DFT results

compound, space group, system, functional, result, experiment
HgMn, #123, lattice fixed to that of PdHg, DFT (r2SCAN), calculated band gap 0.0 eV, "unstrained HgMn (Pm-3m): band gap = 0 eV (metallic, no gap)"
BiMgSbSe4, #12, -, DFT (PBE), E_form -0.6 eV/atom, -
Zn2ScLiO4, #123, -, PET-OMat-S (machine-learned potential), V/N 11 Å³ per atom, -
theta-Al2O3, -, (001) plane strained biaxially by -4.5%, SevenNet-l3i5 (machine-learned potential), strain-induced change in total energy 42.53 meV per atom; mean biaxial stress (tension positive) -13.88 GPa, -